Simulation summary

r2SCAN + Landauer transport run on Σ11 (113) symmetric tilt grain boundary about the [1-10] axis in fluorite CoSi2, with Al substituting for Co, number of solute atoms per unit GB area = 1.07 nm⁻² (remark: this method missed its lab check on pure metals' clean boundaries; may not be converged) finished: specific resistance added to the clean boundary's = 0.35 fΩ m², specific resistance = 2.33 fΩ m², mean electron reflection probability = 65.2 %, Landauer conductance per area = 0.2792 ×10¹⁵ S/m²
LAK + Landauer transport run on Sn at the Σ5 (210)[001] symmetric tilt grain boundary in fcc Rh, substituting for Rh, 3.1 solute atoms per nm² (remark: the same calculation in r2SCAN missed its lab check on pure metals' clean boundaries; may not be converged) finished: specific resistance added to the clean boundary's = 0.166 fΩ m², specific resistance = 0.467 fΩ m², mean electron reflection probability = 52.6 %, Landauer conductance per area = 1.124 ×10¹⁵ S/m²
LAK + Landauer transport run on Cl substituting for Sc at the Σ3 (112)[1-10] symmetric tilt grain boundary in L12 Al3Sc, 1.22 solute atoms per nm² (remark: the same calculation in r2SCAN missed its lab check on pure metals' clean boundaries; may not be converged) finished: specific resistance added to the clean boundary's = 0.16 fΩ m², specific resistance = 1.94 fΩ m², mean electron reflection probability = 52.1 %, Landauer conductance per area = 0.2687 ×10¹⁵ S/m²
LAK + Landauer transport run on interstitial O at the Σ5 (310)[001] symmetric tilt grain boundary in CsCl-type NiAl, 1.29 solute atoms per nm² (remark: the same calculation in r2SCAN missed its lab check on pure metals' clean boundaries) finished: specific resistance added to the clean boundary's = 0.084 fΩ m², specific resistance = 0.679 fΩ m², mean electron reflection probability = 40.4 %, Landauer conductance per area = 0.5949 ×10¹⁵ S/m²